First-principles data

[ωB97M-V/SMD//B3LYP-D4 with no outer waters] Zn(C3H4N2)(OH)(H2O)3⁺ (aq), trigonal bipyramidal, singlet, ligand bound by 1 ring N, protonated at ring N; ligand, in any protonation state: imidazole: Zn–N(ring) Wiberg bond index = 0.19, Zn–OH Wiberg bond index = 0.25, smallest WBI between Zn and a coordinated water molecule = 0.07, Zn–H₂O Wiberg bond order (highest value) = 0.10
[ωB97M-V/SMD//B3LYP-D4 with no outer waters] Zn(C2H3N4)(H2O)5⁺ (aq), octahedral, singlet, ligand bound by 1 ring N; ligand, in any protonation state: 3-amino-1,2,4-triazole: Zn–N(ring) Wiberg bond index = 0.19, smallest WBI between Zn and a coordinated water molecule = 0.09, Zn–H₂O Wiberg bond order (highest value) = 0.12